When MnRh5 (Amm2) is calculated with r²SCAN, the Mn–Rh nearest-neighbor distance is 2.66 Å and the Rh–Rh nearest-neighbor distance is 2.66 Å.
When Y2PdCu3 (Fmmm) is calculated with r²SCAN, the Cu–Cu nearest-neighbor distance is 2.39 Å, the Pd–Cu nearest-neighbor distance is 2.51 Å and the Y–Cu nearest-neighbor distance is 2.98 Å.
We ran r²SCAN+U on Li4Fe2SiO7 (P-1) and found that its Si–O nearest-neighbor distance is 1.78 Å, its Fe–O nearest-neighbor distance is 1.92 Å and its Li–O nearest-neighbor distance is 1.98 Å.
We ran r²SCAN on trigonal Al1 C1 Ta1 Zr1 (P-3m1) and found that its Ta–C nearest-neighbor distance is 2.20 Å, its Zr–C nearest-neighbor distance is 2.26 Å and its Ta–Al nearest-neighbor distance is 2.88 Å.
When monoclinic As2 O9 Zn4 (P2<sub>1</sub>/c) is calculated with r²SCAN, the As–O nearest-neighbor distance is 1.68 Å and the Zn–O nearest-neighbor distance is 1.93 Å.
When Y5Si4 (P41212) is calculated with r²SCAN, the Si–Si nearest-neighbor distance is 2.51 Å and the Y–Si nearest-neighbor distance is 2.84 Å.
We ran r²SCAN+U on monoclinic Cs2 F12 Ni1 Pd3 (C2/m) and found that its Ni–F nearest-neighbor distance is 1.95 Å, its Pd–F nearest-neighbor distance is 1.97 Å and its Cs–F nearest-neighbor distance is 3.01 Å.
When orthorhombic Al9 Au2 Y3 (Immm) is calculated with r²SCAN, the Au–Al nearest-neighbor distance is 2.57 Å, the Al–Al nearest-neighbor distance is 2.58 Å and the Y–Al nearest-neighbor distance is 3.10 Å.
We ran r²SCAN on Ce2Pt4BeSi3 (P-4m2) and found that its Pt–Si nearest-neighbor distance is 2.41 Å, its Pt–Be nearest-neighbor distance is 2.42 Å and its Ce–Be nearest-neighbor distance is 3.16 Å.
We ran r²SCAN on orthorhombic Ba2 F8 Hf1 (Pnma) and found that its Hf–F nearest-neighbor distance is 2.06 Å and its Ba–F nearest-neighbor distance is 2.69 Å.
We ran r²SCAN+U on monoclinic Ce1 O6 Ra2 Ta1 (C2/m) and found that its Ta–O nearest-neighbor distance is 2.00 Å, its Ce–O nearest-neighbor distance is 2.36 Å and its Ra–O nearest-neighbor distance is 2.92 Å.
We ran r²SCAN+rVV10 on monoclinic C<sub>10</sub>H<sub>13</sub>N<sub>5</sub>O<sub>4</sub> (P2<sub>1</sub>) and found that its C–N nearest-neighbor distance is 1.35 Å.
When monoclinic Cl6 In3 V1 (P2<sub>1</sub>/c) is calculated with r²SCAN+U+rVV10, the V–Cl nearest-neighbor distance is 2.38 Å and the In–Cl nearest-neighbor distance is 2.97 Å.
We ran r²SCAN on ZrTiAl (Cmcm) and found that its Ti–Al nearest-neighbor distance is 2.79 Å and its Zr–Al nearest-neighbor distance is 2.89 Å.
When trigonal Au2 C1 N1 Ti4 (P-3m1) is calculated with r²SCAN, the Ti–N nearest-neighbor distance is 2.09 Å, the Ti–C nearest-neighbor distance is 2.11 Å and the Ti–Au nearest-neighbor distance is 2.84 Å.
We ran r²SCAN on tetragonal Cu1 Ga2 Y2 (P4/mbm) and found that its Ga–Ga nearest-neighbor distance is 2.63 Å, its Cu–Ga nearest-neighbor distance is 2.65 Å and its Y–Ga nearest-neighbor distance is 2.92 Å.